Q: What does r²SCAN with HSE06 band edges give for interstitial magnesium in orthorhombic MgSe2O5 (Pbcn, #60) (remark: further charges may be stable)?
A: The unpaired electrons (charge +2) is 0.00, the unpaired electrons (charge +1) is 1 and the unpaired electrons (charge 0) is 0.00.

Q: What does r²SCAN with HSE06 band edges give for a fluorine-for-sulfur substitution in orthorhombic Sr2ScGaS5 (Cmc2_1, #36) (4a site at (0, 0.35, 0.68)) (remark: further charges may be stable)?
A: The unpaired electrons (charge +1) is 0.00 and the unpaired electrons (charge 0) is 1.

Task: estimate the r²SCAN with HSE06 band edges result for an oxygen-site vacancy in 9R-BaSiO3 (Wyckoff position 18h (0.14, 0.86, 0.56)) (remark: further charges may be stable).
Answer: unpaired electrons (charge +2) 0.00, unpaired electrons (charge +1) 1 and unpaired electrons (charge 0) 0.00

Task: estimate the r²SCAN+rVV10 with HSE06 band edges result for an oxygen-for-bismuth substitution in orthorhombic Ba2MgBiSb (Cmc2_1, #36).
Answer: unpaired electrons (charge +1) 0.00 and unpaired electrons (charge 0) 1

Q: What does r²SCAN with HSE06 band edges give for N on O's site in HfV2O7 (Pa-3) (site 4b at 0.5 0.5 0.5)?
A: The unpaired electrons (charge +1) is 2, the unpaired electrons (charge 0) is 1 and the unpaired electrons (charge -1) is 0.00.

Task: estimate the r²SCAN with HSE06 band edges result for an oxygen-for-fluorine substitution in rhombohedral BaSnF6 (R-3, #148).
Answer: unpaired electrons (charge +2) 1, unpaired electrons (charge +1) 0.00, unpaired electrons (charge 0) 1 and unpaired electrons (charge -1) 0.00

Task: estimate the r²SCAN with HSE06 band edges result for a lithium-for-strontium substitution in trigonal SrMg2N2 (P-3m1, #164) (remark: further charges may be stable).
Answer: unpaired electrons (charge 0) 1 and unpaired electrons (charge -1) 0.00

Task: estimate the r²SCAN with HSE06 band edges result for phosphorus on the boron site in wurtzite BP (P6_3mc, #186).
Answer: unpaired electrons (charge +2) 0.00, unpaired electrons (charge +1) 1 and unpaired electrons (charge 0) 0.00

Task: estimate the r²SCAN with HSE06 band edges result for interstitial H in InNbO4 (C2/m) (remark: further charges may be stable).
Answer: unpaired electrons (charge +1) 0.00, unpaired electrons (charge 0) 1 and unpaired electrons (charge -1) 0.00

Q: What does r²SCAN with HSE06 band edges give for a nitrogen-for-selenium substitution in hexagonal Cs3B6H12Se4Br (P6_3mc, #186) (on the 6c site with fractional coordinates (0.23, 0.77, 0.6))?
A: The unpaired electrons (charge +1) is 0.00, the unpaired electrons (charge 0) is 1 and the unpaired electrons (charge -1) is 0.00.

Q: What does r²SCAN with HSE06 band edges give for interstitial zinc in wurtzite-derived Zn3WN4 (remark: further charges may be stable)?
A: The unpaired electrons (charge +2) is 0.00, the unpaired electrons (charge +1) is 1 and the unpaired electrons (charge 0) is 0.00.

Task: estimate the r²SCAN with HSE06 band edges result for a fluorine-site vacancy in orthorhombic SrMgF4 (Cmc2_1, #36) (4a site at (0, 0.47, 0.39)).
Answer: unpaired electrons (charge +1) 0.00, unpaired electrons (charge 0) 1 and unpaired electrons (charge -1) 0.00

Q: What does r²SCAN with HSE06 band edges give for an oxygen-for-fluorine substitution in tetragonal AgBi4F13 (I-4, #82) (on the 2c site with fractional coordinates (0, 0.5, 0.25)) (remark: further charges may be stable)?
A: The unpaired electrons (charge 0) is 1 and the unpaired electrons (charge -1) is 0.00.

Q: What does r²SCAN with HSE06 band edges give for an iron-for-zinc substitution in tetragonal NaZnP (P4/nmm, #129)?
A: The unpaired electrons (charge +1) is 5, the unpaired electrons (charge 0) is 4 and the unpaired electrons (charge -1) is 3.

Q: What does r²SCAN+rVV10 with HSE06 band edges give for selenium on the cadmium site in rhombohedral ordered CdTe0.75Se0.25 (R3m, #160) (3a site at (0, 0, 0.74)) (remark: further charges may be stable)?
A: The unpaired electrons (charge +1) is 1 and the unpaired electrons (charge 0) is 0.00.

Q: What does r²SCAN+rVV10 with HSE06 band edges give for S vacancy in Sb2S3 (P-1) (site 2i at 0.28 0.43 0.61) (remark: further charges may be stable; From another starting structure this defect rearranged the whole cell, so a lower form exists, its energies are upper limits, and its levels may be wrong)?
A: The unpaired electrons (charge +2) is 0.00, the unpaired electrons (charge 0) is 0.00, the unpaired electrons (charge -1) is 1 and the unpaired electrons (charge -2) is 0.00.

Task: estimate the r²SCAN+rVV10 with HSE06 band edges result for a fluorine-for-sulfur substitution in monoclinic MgPSeS2 (C2/m, #12).
Answer: unpaired electrons (charge +1) 0.00, unpaired electrons (charge 0) 1 and unpaired electrons (charge -1) 0.00

Q: What does r²SCAN with HSE06 band edges give for germanium on the hafnium site in tetragonal HfGeO4 (I4_1/a, #88) (remark: further charges may be stable)?
A: The unpaired electrons (charge +4) is 0.00, the unpaired electrons (charge +3) is 1, the unpaired electrons (charge +1) is 1, the unpaired electrons (charge 0) is 0.00 and the unpaired electrons (charge -2) is 0.00.

Task: estimate the r²SCAN+rVV10 with HSE06 band edges result for a barium-for-rubidium substitution in orthorhombic RbCdCl3 (Pnma, #62) (remark: further charges may be stable).
Answer: unpaired electrons (charge +1) 0.00 and unpaired electrons (charge 0) 1

Q: What does r²SCAN with HSE06 band edges give for P on N's site in Rb2Pt(CN)4 (Imma) (site 8g at 0.25 0.53 0.25)?
A: The unpaired electrons (charge +1) is 1 and the unpaired electrons (charge 0) is 0.00.

Task: estimate the r²SCAN+rVV10 with HSE06 band edges result for a nitrogen-for-oxygen substitution in tetragonal WOBr4 (I4, #79) (remark: further charges may be stable).
Answer: unpaired electrons (charge 0) 1 and unpaired electrons (charge -1) 0.00

Q: What does r²SCAN with HSE06 band edges give for Pt on Mg's site in Mg2Pt3O8 (C2/m)?
A: The unpaired electrons (charge +2) is 0.00, the unpaired electrons (charge +1) is 1, the unpaired electrons (charge 0) is 0.00, the unpaired electrons (charge -2) is 0.00, the unpaired electrons (charge -3) is 1 and the unpaired electrons (charge -4) is 0.00.

Task: estimate the r²SCAN with HSE06 band edges result for Co on Ir's site in IrV3O9 (C2/c).
Answer: unpaired electrons (charge 0) 0.00 and unpaired electrons (charge -1) 3

Q: What does r²SCAN with HSE06 band edges give for C on Sb's site in TaRuSb (F-43m)?
A: The unpaired electrons (charge +3) is 0.00, the unpaired electrons (charge +1) is 0.00, the unpaired electrons (charge 0) is 1 and the unpaired electrons (charge -1) is 0.00.

Q: What does r²SCAN with HSE06 band edges give for a potassium-for-barium substitution in double perovskite Ba2InSbO6 (remark: further charges may be stable)?
A: The unpaired electrons (charge 0) is 1 and the unpaired electrons (charge -1) is 0.00.

Q: What does r²SCAN with HSE06 band edges give for interstitial H in inverse spinel Mg2SnO4 (Imma) (remark: further charges may be stable)?
A: The unpaired electrons (charge +1) is 0.00 and the unpaired electrons (charge 0) is 1.

Q: What does r²SCAN with HSE06 band edges give for interstitial tungsten in orthorhombic ordered W0.5Mo0.5O3 (Amm2, #38) (remark: further charges may be stable)?
A: The unpaired electrons (charge +6) is 0.00 and the unpaired electrons (charge +5) is 1.

Task: estimate the r²SCAN+rVV10 with HSE06 band edges result for an oxygen-for-selenium substitution in monoclinic Al2Se3 (Cc, #9) (4a site at (0.14, 0.42, 0.36)) (remark: further charges may be stable).
Answer: unpaired electrons (charge +1) 1, unpaired electrons (charge 0) 0.00 and unpaired electrons (charge -2) 0.00

Q: What does r²SCAN with HSE06 band edges give for tantalum on the yttrium site in double perovskite Ba2YTaO6 (Fm-3m, #225) (remark: The perfect crystal gains by a distortion that a defect or a carrier set off in another calculation, so it is probably unstable at 0 K, and these numbers are for the undistorted form)?
A: The unpaired electrons (charge +2) is 0.00, the unpaired electrons (charge +1) is 1 and the unpaired electrons (charge -1) is 3.

Q: What does r²SCAN with HSE06 band edges give for a copper-for-magnesium substitution in orthorhombic Cs4Mg3H10 (Cmce, #64) (4a site at (0, 0, 0)) (remark: further charges may be stable)?
A: The unpaired electrons (charge +3) is 0.00, the unpaired electrons (charge +2) is 1, the unpaired electrons (charge +1) is 0.00 and the unpaired electrons (charge -1) is 0.00.

Q: What does r²SCAN+rVV10 with HSE06 band edges give for an aluminum-for-magnesium substitution in tetragonal AgMg2GaTe4 (I-42m, #121)?
A: The unpaired electrons (charge +1) is 0.00, the unpaired electrons (charge 0) is 1 and the unpaired electrons (charge -1) is 0.00.

Q: What does r²SCAN with HSE06 band edges give for B vacancy in SnB4O7 (Pmn21) (site 4b at 0.25 0.82 0.91) (remark: further charges may be stable)?
A: The unpaired electrons (charge 0) is 1, the unpaired electrons (charge -1) is 2, the unpaired electrons (charge -2) is 1 and the unpaired electrons (charge -3) is 0.00.